Simulation summary

## MgCd2S2Se [Imm2, orthorhombic]
PBEsol results
G_VRH: 16.63 GPa
E_Hill: 45.44 GPa
Hill-averaged Poisson ratio: 0.367
speed of sound (longitudinal, polycrystalline): 4.277 km/s
polycrystalline shear wave velocity: 1.963 km/s

## ordered Cd0.2Hg0.8Te [I-4, tetragonal]
Stillinger-Weber (force field) results
G_VRH: 15.43 GPa
E_Hill: 41.27 GPa
elastic tensor component C11: 60.35 GPa
elastic tensor component C12: 32.10 GPa
elastic tensor component C13: 34.62 GPa
elastic tensor component C33: 57.82 GPa
experimental value: Cd0.2Hg0.8Te (alloy, F-43m): Young's modulus = 48.1 GPa (single crystal, (111) face, Bridgman-grown)

## Ba2Ra4As3I3 [P-1, triclinic]
PBEsol results
G_VRH: 13.31 GPa
E_Hill: 33.99 GPa
highest phonon frequency at q = 0 for the cell used in the calculation: 130.5 cm^-1
enthalpy of mixing ΔH_mix from the R-3m end members Ra2AsI and Ba2AsI: 2.701 meV atom⁻¹
Hill-averaged Poisson ratio: 0.277
speed of sound (longitudinal, polycrystalline): 2.729 km/s

## Cs2AgCl7 [I4/mmm]
MACE-MPA-0 (machine-learned potential) results
G_VRH: 5.20 GPa
E_Hill: 13.63 GPa
elastic tensor component C11: 17.50 GPa
elastic tensor component C12: 13.27 GPa
elastic tensor component C13: 1.24 GPa
elastic tensor component C33: 42.89 GPa

## Cs2HSeI [P21/m, monoclinic]
PBEsol results
G_VRH: 3.89 GPa
E_Hill: 10.24 GPa
Hill-averaged Poisson ratio: 0.315
speed of sound (longitudinal, polycrystalline): 1.955 km/s
polycrystalline shear wave velocity: 1.015 km/s

## CdInAsS [R3m, rhombohedral]
PBEsol results
G_VRH: 22.06 GPa
E_Hill: 58.75 GPa
elastic tensor component C11: 94.15 GPa
elastic tensor component C12: 43.44 GPa
elastic tensor component C13: 37.00 GPa
elastic tensor component C33: 99.48 GPa

## K3F2Br [Immm, orthorhombic]
PBEsol results
G_VRH: 10.87 GPa
E_Hill: 28.01 GPa
Hill-averaged Poisson ratio: 0.289
speed of sound (longitudinal, polycrystalline): 3.739 km/s
polycrystalline shear wave velocity: 2.037 km/s

## CdHg4S2Se3 [R3m, rhombohedral]
PBEsol results
G_VRH: 14.80 GPa
E_Hill: 40.73 GPa
elastic tensor component C11: 79.56 GPa
elastic tensor component C12: 44.15 GPa
elastic tensor component C13: 39.50 GPa
elastic tensor component C33: 85.86 GPa

## RhPt2Cu [Pmmm, orthorhombic]
SevenNet-0 (machine-learned potential) results
G_VRH: 48.68 GPa
E_Hill: 135.6 GPa
Hill-averaged Poisson ratio: 0.393
speed of sound (longitudinal, polycrystalline): 4.156 km/s
polycrystalline shear wave velocity: 1.747 km/s
θD from elastic constants: 241.3 K

## Hf2ZrAg [P4/mmm]
PET-MAD-S 1.6 (machine-learned potential) results
G_VRH: 42.22 GPa
E_Hill: 111.0 GPa
elastic tensor component C11: 150.0 GPa
elastic tensor component C12: 58.27 GPa
elastic tensor component C13: 87.03 GPa
elastic tensor component C33: 131.9 GPa

## MoAg3 [Pmmm]
PET-OMat-S (machine-learned potential) results
G_VRH: 45.19 GPa
E_Hill: 120.0 GPa
Hill-averaged Poisson ratio: 0.328
speed of sound (longitudinal, polycrystalline): 4.167 km/s
polycrystalline shear wave velocity: 2.110 km/s
θD from elastic constants: 273.0 K

## Ga2AlBAs4 [P3m1, trigonal]
PET-OMat-S (machine-learned potential) results
G_VRH: 43.08 GPa
E_Hill: 107.5 GPa
elastic tensor component C11: 125.4 GPa
elastic tensor component C12: 44.28 GPa
elastic tensor component C13: 32.99 GPa
elastic tensor component C33: 169.8 GPa